First-principles data

Within vdW-DF3-opt1, a bromine atom occupying a tellurium lattice site in tetragonal Co2AuTe4 (space group I4_1/amd, no. 141) (1 in 16) is found to have a mean density of states in a window of roughly ±0.4 eV centred on E_F of 0.455 states/eV per atom. A tantalum atom occupying a titanium lattice site (next to 12 Co and 4 Ti) in monoclinic Ti3NbCo8 (space group Cm, no. 8) (1 in 9) was studied in HSE06 (remark: doubtful: it includes the strain energy of another functional's geometry), where its substitution energy equals 0.06 eV. Within TM, rhombohedral In4Ga3As6Sb (space group R3m, no. 160) is found to have a calculated E_LUMO − E_HOMO of 0.000 eV. Experimentally, MgTiO3 (R-3) has a band gap of 3.7 eV (geikielite). geikielite (MgTiO3) (space group R-3, no. 148) was studied in LDA, where its calculated largest energy gap near the Fermi level equals 3.533 eV and its calculated E_LUMO − E_HOMO equals 3.533 eV. Heusler TaCo2Al was studied in PBEsol, where its ΔH_f equals -0.48 eV per atom. Within LDA, tetragonal La4AgZn3 (space group P4/mmm, no. 123) is found to have a mean density of states in a window of roughly ±0.4 eV centred on E_F of 0.960 states/eV per atom. Within PBEsol, In substituting for Si in reidite (ZrSiO4) (space group I41/a) (1 in 10) is found to have a substitution energy of 6.45 eV. Within r2SCAN+D3(BJ)-ATM, an iodine atom occupying a tellurium lattice site (site 1 of 4) in trigonal HfZrTa2Te8 (space group P-3m1, no. 164) (1 in 24) is found to have a mean density of states in a window of roughly ±0.4 eV centred on E_F of 0.449 states/eV per atom. Within EAM (force field), orthorhombic CoNi5 (space group Cmmm, no. 65) is found to have a polycrystalline shear modulus in the Voigt-Reuss-Hill approximation of 69.36 GPa, a VRH Young's modulus of 180.6 GPa, a Poisson's ratio (Voigt–Reuss–Hill average) of 0.302, a longitudinal sound velocity v_l (polycrystalline) of 5.350 km/s, a speed of sound (shear waves, polycrystal) of 2.848 km/s and an elastic Debye temperature θ_D of 420.9 K. Within LDA, a neutral copper vacancy defect in cubic KCuF3 (40-atom cell) is found to have a mean density of states in a window of roughly ±0.4 eV centred on E_F of 0.300 states/eV per atom. A strontium atom occupying a magnesium lattice site in anti-bixbyite Mg3N2 (1 in 24) was studied in HSE06 (remark: doubtful: it includes the strain energy of another functional's geometry), where its substitution energy equals 1.94 eV. Within DD-r2SCANH, a hafnium atom occupying a nickel lattice site in 2H-BaNiO3 (space group P6_3/mmc, no. 194) (1 in 6) is found to have a calculated largest energy gap near the Fermi level of 3.590 eV and a calculated E_LUMO − E_HOMO of 3.590 eV.